the Se-doped a-Ti0.50(Si,Ge)0.50/Si0.5Ge0.5 interface (sample 10, dopant on Si site 3 in layer 1, coordination 4 Ti + 1 Ge + 1 Si) was studied in r2SCAN (VASP, relaxed), where its ΔE_seg (bulk reference) equals -2.13 eV, its shift in the Schottky barrier for electrons equals -0.121 eV and its volume change on adding the dopant equals 8.23 Å^3.
Within r2SCAN, a Σ3(112) twin boundary in Mo with O occupying interstitial position 1 is found to have a segregation energy per defect of -1.80 eV, an interfacial energy of the grain boundary of -1.72 J m-2, a GB excess volume of 0.585 Å and a specific resistance γR of 1.208 fΩ m².
Within PET-MAD (a learned potential), oxygen chemisorbed on a one-atom-thick aluminum overlayer on iridium on the (111) face of rhodium at -2.5 percent strain is found to have an Ead of O at 1/4 ML coverage of -5.21 eV, a differential adsorption energy of oxygen on going from 1/4 to 1/2 monolayer of -5.34 eV, a differential Ead of O (θ from 1/2 to 1 ML) of -5.64 eV and a ν(O–surface) at 1/4 ML coverage of 514 cm-1.
a (10-12) grain boundary in Ru with O in hole 1 and O in hole 3 was studied in r2SCAN (our DFT code, on a learned potential's structure, cutoff ev: 550, lead ang: 30), where its specific resistance γR equals 0.9431 fΩ m².
Within PET-MAD (a learned potential), C hopping along S(for O)-Si⁴⁺-O at a Si(001)/SiO2 interface, model B (around 13: Si-O-Si 138° and 131°) at -3.0% strain is found to have a ΔEf referenced to the same atom in the Si crystal of 3.72 eV and a ΔE of the hop of 1.05 eV.
As for Si in plane 5 (site 1, with 1 Ge and 3 Si as neighbours) at a contact of amorphous Ti0.33(Si,Ge)0.67 on Si0.5Ge0.5, sample 4 was studied in r2SCAN (VASP, relaxed), where its ΔE_seg (bulk reference) equals -0.179 eV, its shift in the Schottky barrier for electrons equals -0.770 eV and its volume change on adding the dopant equals 2.65 Å^3.
oxygen on Hf(0001) was studied in BEEF-vdW (Quantum ESPRESSO), where its Ead of O at 1/4 ML coverage equals -5.94 eV, its differential adsorption energy of oxygen on going from 1/4 to 1/2 monolayer equals -5.81 eV, its differential Ead of O (θ from 1/2 to 1 ML) equals -5.29 eV, its ΔΦ at 1/4 ML equals -0.14 eV and its ν(O–surface) at 1/4 ML coverage equals 427 cm-1.
C for Si in the film (site 3, with 3 Ni and 2 Si as neighbours) at a contact of amorphous Ni0.50Si0.50 on Si, sample 3 was studied in r2SCAN (VASP, relaxed), where its ΔE_seg (bulk reference) equals 0.955 eV, its shift in the Schottky barrier for electrons equals 0.0065 eV and its volume change on adding the dopant equals -15.3 Å^3.
Within PET-MAD (a learned potential), oxygen chemisorbed on a one-atom-thick lithium overlayer on silver on the (0001) face of magnesium at -1 percent strain is found to have an Ead of O at 1/4 ML coverage of -5.39 eV, a differential adsorption energy of oxygen on going from 1/4 to 1/2 monolayer of -3.67 eV, a differential Ead of O (θ from 1/2 to 1 ML) of -3.40 eV and a ν(O–surface) at 1/4 ML coverage of 257 cm-1.
Within PET-MAD (a learned potential), a Σ19(116) grain boundary in Mo with S in hole 1 and O in hole 2 is found to have a segregation energy per defect of -2.53 eV and a GB excess volume of 0.725 Å.
Within r2SCAN, the 2-fold Cu Σ19(331) GB supercell with S_Cu at the loose site is found to have a segregation energy per defect of -0.741 eV, an interfacial energy of the grain boundary of 0.49 J m-2, a GB excess volume of 0.760 Å and a specific resistance γR of 0.6577 fΩ m².
Within HSE06 + SOC, C in a void of the film (site 3, with 3 Ti and 3 Si as neighbours) at a contact of amorphous Ti0.50Si0.50 on Si, sample 17 is found to have a ΔE_seg (bulk reference) of -0.964 eV and a shift in the Schottky barrier for electrons of 0.0343 eV.
Within r2SCAN (CP2K, on a learned potential's structure), a Σ3(112) boundary in copper decorated with interstitial Si in void 1 and interstitial B in void 2 is found to have a specific resistance γR of 0.7348 fΩ m².
P for Si in the film (site 4, with 6 Ni as neighbours) at a contact of amorphous Ni0.50Si0.50 on Si, sample 2 was studied in r2SCAN, where its volume change on adding the dopant equals 0.920 Å^3, its residual ΔE after dopant removal equals 0.00081 eV and its residual volume change after dopant removal (absolute value) equals 0.47 Å^3.
a (10-14) GB in Ru with B inserted in interstice 1 was studied in PET-MAD (a learned potential), where its segregation energy per defect equals -2.05 eV, its interfacial energy of the grain boundary equals 0.363 J m-2 and its GB excess volume equals 0.389 Å.
the Ge-site Sb impurity in the amorphous overlayer of the Ti0.50(Si,Ge)0.50/Si0.5Ge0.5 contact (wide sample #3, site #17, neighbors Ti ×5, Ge ×1, Si ×3) was studied in a tunnelling model on HSE06 + SOC (our DFT code), where its log10 of the specific contact resistance in Ω cm² equals -8.77.
Within HSE06 + SOC, the In-for-Ge substitution at site 4 in plane 3 of the a-Ti0.33(Si,Ge)0.67-on-Si0.5Ge0.5 contact (coordination 1 Ti + 1 Ge + 3 Si, sample 4) is found to have a ΔE_seg (bulk reference) of -0.758 eV and a shift in the Schottky barrier for electrons of 0.469 eV.
oxygen chemisorbed on a one-atom-thick nickel overlayer on zinc on the (111) face of copper at +3 percent strain was studied in PET-MAD (a learned potential), where its Ead of O at 1/4 ML coverage equals -3.77 eV, its differential adsorption energy of oxygen on going from 1/4 to 1/2 monolayer equals -2.93 eV, its differential Ead of O (θ from 1/2 to 1 ML) equals -1.34 eV and its ν(O–surface) at 1/4 ML coverage equals 489 cm-1.
Within PET-MAD (a learned potential), the Cu Σ13(510) GB (structure 2) with one C interstitial at site 1 and another C substituted for Cu at the loose site is found to have a segregation energy per defect of -0.391 eV, an interfacial energy of the grain boundary of 0.653 J m-2 and a GB excess volume of 0.626 Å.
Within HSE06, the S jump across Si–O–Si bridge 30 (144°) of the model C Si(111)–SiO2 interface, following Sn–Te–Ge in place of Si¹⁺–O–Si⁴⁺ is found to have a ΔE of the hop of -0.033 eV and a migration barrier of 0.779 eV.
Within a tunnelling model on HSE06 + SOC, a-Ti0.50Si0.50/Si (wide contact sample 7, dopant: S_Si, plane 4, site 8, NN: 4 Si) is found to have a log10 of the specific contact resistance in Ω cm² of -9.35.
Within PET-MAD (a learned potential), C hopping along Si¹⁺-Si¹⁺-O at a Si(110)/SiO2 interface, model D (entry 20: Si-Si 2.33 Å, Si-O-Si 130°) at -5.0% strain is found to have a ΔEf referenced to the same atom in the Si crystal of 1.77 eV and a migration barrier of 2.14 eV.
a Σ19(331) grain boundary in Co with B for its roomy atom was studied in r2SCAN (our DFT code), where its specific resistance γR equals 0.78 fΩ m².
the (20-21) grain boundary of Ru interstitially co-doped with S at site 1 and O at site 2 was studied in PET-MAD (a learned potential), where its segregation energy per defect equals -1.42 eV, its interfacial energy of the grain boundary equals -1.07 J m-2 and its GB excess volume equals 0.920 Å.